According to transition-state theory on rev-vdW-DF2//r2SCAN+rVV10, methylsilane adsorbed on methyl-functionalized amorphous SiO2 (model of SiOCH) with 2.8 Si-CH3/nm² and 1.4 OH/nm² (slab cell with a surface area of 1.45 nm²) (remark: not checked against measurements; one patch of a glass that a learned potential made; the slab may have a lower form) has an Arrhenius activation energy E_a,des for desorption of the intact molecule, T = 250 °C of 0.31 eV, a base-10 logarithm of the rate constant for desorption of the intact molecule in s⁻¹ at 150 °C of 11.3, a base-10 logarithm of the rate constant for desorption of the intact molecule in s⁻¹ at 250 °C of 12.0, a base-10 logarithm of the rate constant for desorption of the intact molecule in s⁻¹ at 350 °C of 12.5 and a base-10 logarithm of the rate constant for desorption of the intact molecule in s⁻¹ at 450 °C of 12.8.

At the transition-state theory on rev-vdW-DF2//r2SCAN+rVV10 level, bis(ethylcyclopentadienyl)ruthenium adsorbed on a full inhibitor layer of (dimethylamino)trimethylsilane (bound by SiMe3(NMe2) → SiC5H14N* + ½ H2; 2.0 per nm²), less one molecule per cell, on clean W(110) (slab cell with a surface area of 1.48 nm²) (remark: not checked against measurements; with estimated vibrations) shows an Arrhenius activation energy E_a,des for desorption of the intact molecule, T = 250 °C of 1.41 eV, a base-10 logarithm of the rate constant for desorption of the intact molecule in s⁻¹ at 150 °C of 1.9, a base-10 logarithm of the rate constant for desorption of the intact molecule in s⁻¹ at 250 °C of 5.1 and a base-10 logarithm of the rate constant for desorption of the intact molecule in s⁻¹ at 350 °C of 7.3.

According to transition-state theory on ωB97M-V//r2SCAN+rVV10, methoxytrimethylsilane adsorbed on amorphous Si3N4 with 4.3×10¹⁴ cm⁻² NH2 and 4.3×10¹⁴ cm⁻² NH (slab cell with a surface area of 1.16 nm²) (remark: not checked against measurements; one patch of a glass that a learned potential made; the slab has a lower form) has an Arrhenius activation energy E_a,des for desorption of the intact molecule, T = 250 °C of 0.68 eV, a base-10 logarithm of the rate constant for desorption of the intact molecule in s⁻¹ at 150 °C of 9.2, a base-10 logarithm of the rate constant for desorption of the intact molecule in s⁻¹ at 250 °C of 10.8, a base-10 logarithm of the rate constant for desorption of the intact molecule in s⁻¹ at 350 °C of 11.8 and a base-10 logarithm of the rate constant for desorption of the intact molecule in s⁻¹ at 450 °C of 12.6.

At the transition-state theory on r2SCAN+rVV10 level, dichlorobis(cyclopentadienyl)hafnium adsorbed on a full inhibitor layer of aniline (bound by aniline + OH* → C6H6N* + H2O; 4.2 per nm²) on amorphous HfO2 with 6.7 OH per nm² (1.19 nm² cell) (remark: not checked against measurements; one patch of a glass that a learned potential made; with estimated vibrations) shows an Arrhenius activation energy E_a,des for desorption of the intact molecule, T = 250 °C of 0.62 eV, a log10 of the pre-exponential factor for molecular desorption in s⁻¹ at 250 °C of 17.6, a base-10 logarithm of the rate constant for desorption of the intact molecule in s⁻¹ at 150 °C of 10.2, a base-10 logarithm of the rate constant for desorption of the intact molecule in s⁻¹ at 250 °C of 11.6 and a base-10 logarithm of the rate constant for desorption of the intact molecule in s⁻¹ at 350 °C of 12.6.

According to transition-state theory on r2SCAN+rVV10, (cyclopentadienyl)tris(dimethylamido)hafnium adsorbed on a full inhibitor layer of 1,2,4-triazole (bound by triazole → C2H3N3*; 3.8 per nm²) on clean Ru(0001) (slab cell with a surface area of 1.57 nm²) (remark: not checked against measurements; with estimated vibrations) has an Arrhenius activation energy E_a,des for desorption of the intact molecule, T = 250 °C of 0.87 eV, a log10 of the pre-exponential factor for molecular desorption in s⁻¹ at 250 °C of 19.1, a base-10 logarithm of the rate constant for desorption of the intact molecule in s⁻¹ at 150 °C of 8.8, a base-10 logarithm of the rate constant for desorption of the intact molecule in s⁻¹ at 250 °C of 10.8 and a base-10 logarithm of the rate constant for desorption of the intact molecule in s⁻¹ at 350 °C of 12.1.